Ag1 As1 O4 Sr1 (space group #63) by r2SCAN => m_e* 0.38 m₀
Cd3 Sb3 Tl2 (space group #12) by r²SCAN+rVV10 => m_e* 0.10 m₀
Al1 K3 S3 (space group #12) by r²SCAN+rVV10 => m_e* 0.40 m₀
Cu2 O10 P2 Pu1 (space group #12) by r2SCAN => m_e* 8.20 m₀
Al2 Ba1 Bi2 O7 (space group #155) by r2SCAN => m_e* 0.89 m₀
F6 Ge1 K2 Mn1 (space group #148) by r²SCAN+U => m_e* 1.30 m₀
Cs4 O10 Pu3 (space group #38) by r2SCAN => m_e* 7.80 m₀
B2 Nb1 O6 Sr1 (space group #2) by r2SCAN => m_e* 4.00 m₀